DFT-HSE06 run on Be4SeO7 [P63mc, #186] finished: calculated E_gap = 3.45 eV